First-principles data

HfTiCu (I4mm), -3% uniaxial strain along [100]; PBEsol; density of electronic states g(E) within roughly 0.2 eV on either side of the Fermi level: 0.566 states/eV per atom; average electron speed at the Fermi level: 3.550 10⁵ m/s; E_strained − E_unstrained: 6.827 meV per atom; σ (uniaxial, tension positive): -4.605 GPa
tetragonal HfNbCN (I41md); PBEsol; density of electronic states g(E) within roughly 0.2 eV on either side of the Fermi level: 0.302 states/eV per atom; G_H: 191.9 GPa; E_VRH: 471.1 GPa; C11: 664.8 GPa; C12: 110.2 GPa; C13: 112.4 GPa
tetragonal BePbSb2 (beryllium lead antimonide) (I-42d), -1% equibiaxial strain in (100); AM05; density of electronic states g(E) within roughly 0.2 eV on either side of the Fermi level: 0.146 states/eV per atom; E_strained − E_unstrained: 1.242 meV per atom; average in-plane stress (tensile positive): -0.684 GPa
tetragonal V3S2 (vanadium sulfide) (I4/mmm); PBEsol; density of electronic states g(E) within roughly 0.2 eV on either side of the Fermi level: 0.681 states/eV per atom